Computed values

* rhombohedral Ge2VSe4 (R-3m): r2SCAN+rVV10 total magnetic moment per atom 0.00 μ_B/atom
* cubic Mg3VO4 (Pm-3m): r2SCAN+U total magnetic moment per atom 0.00 μ_B/atom
* orthorhombic Fe2IrPt6 (Fmmm): r²SCAN total magnetic moment per atom 0.00 μ_B/atom
* BaLaIn (P4/nmm): r²SCAN total magnetic moment per atom 0.06 μ_B/atom
* orthorhombic U2Nb3Ge4 (Pnma): r²SCAN total magnetic moment per atom 0.00 μ_B/atom
* monoclinic FeAuBr5 (C2/c): r2SCAN+U+rVV10 total magnetic moment per atom 0.00 μ_B/atom
* tetragonal Ta2Ni9Ge (P4/mmm): r²SCAN total magnetic moment per atom 0.05 μ_B/atom
* orthorhombic VRh2Pt3 (Fddd): r²SCAN total magnetic moment per atom 0.06 μ_B/atom
* cubic ScZrCoRh (F-43m): r²SCAN total magnetic moment per atom 0.26 μ_B/atom
* tetragonal Hf4VZn3 (P4/mmm): r²SCAN total magnetic moment per atom 0.00 μ_B/atom
* orthorhombic Y3MnO7 (C2221): r2SCAN+U total magnetic moment per atom 0.36 μ_B/atom
* tetragonal Fr3CuCl5 (I4/mcm): r2SCAN+rVV10 total magnetic moment per atom 0.11 μ_B/atom